Computed values

With r2SCAN+rVV10 with HSE06 band edges, we obtain for Fe(100) [Im-3m]/MgO(100) [Fm-3m] (remark: this method failed a lab check: a barrier's change between two metals on one substrate) an n-SBH of 2.21 eV and a p-SBH of 4.48 eV. Measurements on Fe on MgO find a Schottky barrier for electrons of 3.83 eV (from measured valence offset and MgO gap 7.83 eV, XPS core-level) and a Schottky barrier for holes of 4 eV (insulating MgO film, Fermi level to MgO valence band, XPS core-level).
With r2SCAN+rVV10 with HSE06 band edges, we obtain for Ti2AlC(0001) [P63/mmc]/AlN(0001)A [P63mc] (remark: this method failed a lab check: a barrier's change between two metals on one substrate) an n-SBH of 2.92 eV and a p-SBH of 2.72 eV.
With r2SCAN+rVV10 with HSE06 band edges, we obtain for PtAl(110) [P213]/BAs(110) [F-43m] (remark: this method failed a lab check: a barrier's change between two metals on one substrate) an n-SBH of 1.66 eV and a p-SBH of 0.0981 eV.
Calculations on a film of HfC on ZnSe(001) with r2SCAN with HSE06 band edges (remark: this method failed a lab check: a barrier's change between two contacts on one III–V crystal; this method failed a lab check: a barrier's change between two nitrides or other such compounds on Si or Ge) yield an n-SBH of 0.667 eV and a p-SBH of 1.62 eV.